[PET-OMat-S (machine-learned potential)] InMnO₃ in Pnma: frequency of the lowest Γ-point optical mode (negative values denote imaginary frequencies) = -96.35 cm⁻¹